Experiment gives Sn (Fd-3m) a = 6.49 Å (α (grey, cubic)) and a density of 5765 kg/m³ (α-Sn, 274 K). PBE gives alpha-Sn (#227) a unit cell dimension a of 6.654 angstrom, a volumetric mass density of 5.352 g/cc, a mean nearest-neighbor separation of 2.881 angstrom and a minimum nearest-neighbour distance for Sn of 2.881 angstrom.
PBE+D3(BJ) gives rhombohedral LiZr4N4Cl4 (#166) a unit cell dimension a of 3.637 angstrom, a c lattice constant of 56.14 angstrom, a volumetric mass density of 4.412 g/cc, a mean nearest-neighbor separation of 2.298 angstrom, a shortest Zr nearest-neighbour distance of 2.068 angstrom and a maximum distance from Zr to its first-shell neighbors of 2.230 angstrom.